Q: What does r²SCAN give for VWPd₂ (No. 65)?
A: The D_calc is 12.79 g/cm3, the ⟨d_NN⟩ is 2.681 Å, the length of lattice vector a is 5.362 Å, the cell length b is 8.055 Å, the cell length c is 2.690 Å and the ⟨d⟩ from the Pd site to its 12 NNs is 2.740 Å.

Task: estimate the r²SCAN result for Ca₄H₅F₃ (No. 215).
Answer: D_calc 2.303 g/cm3, ⟨d_NN⟩ 2.350 Å, length of lattice vector a 5.432 Å, average distance d_avg from F to the 4 nearest atoms 2.350 Å and average distance d_avg from H to the 4 nearest atoms 2.354 Å

Task: estimate the HSE result for MgCd3S4 (P-43m) (-0.8% biaxial strain in the (001) plane).
Answer: D_calc 4.128 g/cm3, ⟨d_NN⟩ 2.488 Å, shortest center-to-vertex distance in the Mg coordination polyhedron 2.455 Å, distance from Mg to its farthest first-shell neighbor 2.455 Å and ε_zz (z normal to the (001) plane) 1.118 %

Task: estimate the r²SCAN result for GeSb₃ (No. 166).
Answer: D_calc 6.282 g/cm3, ⟨d_NN⟩ 2.744 Å, length of lattice vector a 8.311 Å, cell length c 11.61 Å, average distance d_avg from Sb to the 3 nearest atoms 2.822 Å and average distance d_avg from Ge to the 3 nearest atoms 2.744 Å

Q: What does GGA-PBEsol give for Mn₄Pt₄BiSb₃ (No. 215)?
A: The D_calc is 11.06 g/cm3, the ⟨d_NN⟩ is 2.657 Å, the length of lattice vector a is 6.184 Å and the ⟨d⟩ from the Pt site to its 8 NNs is 2.678 Å.

Task: estimate the r²SCAN result for YLaAl₂O₆ (No. 148).
Answer: D_calc 4.568 g/cm3, ⟨d_NN⟩ 1.967 Å, length of lattice vector a 5.252 Å, cell length c 17.25 Å and ⟨d⟩ from the La site to its 6 NNs 2.438 Å

Task: estimate the r2SCAN+D3(BJ) result for As₄O₂S₂TeSe (No. 8).
Answer: D_calc 4.780 g/cm3, ⟨d_NN⟩ 2.123 Å, length of lattice vector a 10.92 Å, cell length b 3.943 Å, cell length c 9.911 Å and cell angle beta (conventional cell) 101.4 deg

Q: What does r²SCAN give for In₂Ga₂P₃Bi (No. 35)?
A: The D_calc is 5.438 g/cm3, the ⟨d_NN⟩ is 2.491 Å, the length of lattice vector a is 8.250 Å, the cell length b is 8.363 Å, the cell length c is 5.939 Å and the ⟨d⟩ from the Bi site to its 4 NNs is 2.712 Å.

Q: What does HSE give for Na₂Ga₂TeSe₃ (No. 5)?
A: The D_calc is 4.011 g/cm3, the ⟨d_NN⟩ is 2.556 Å, the length of lattice vector a is 11.91 Å, the cell length b is 6.654 Å, the cell length c is 6.801 Å and the cell angle beta (conventional cell) is 122.3 deg.

Task: estimate the r²SCAN result for Ni4Au (C2/m).
Answer: D_calc 11.69 g/cm3, ⟨d_NN⟩ 2.470 Å, length of lattice vector a 4.538 Å, cell length b 2.621 Å, cell length c 10.42 Å and cell angle beta (conventional cell) 98.37 deg

Q: What does r²SCAN give for Ga₅P₂AsSb₂ (No. 160)?
A: The D_calc is 5.028 g/cm3, the ⟨d_NN⟩ is 2.441 Å, the length of lattice vector a is 4.081 Å, the cell length c is 50.09 Å and the ⟨d⟩ from the Ga site to its 4 NNs is 2.503 Å.

Q: What does r²SCAN give for Al₂SSe₂ (No. 109)?
A: The D_calc is 2.961 g/cm3, the length of lattice vector a is 6.984 Å, the cell length c is 11.22 Å and the average distance d_avg from Al to the 4 nearest atoms is 2.378 Å.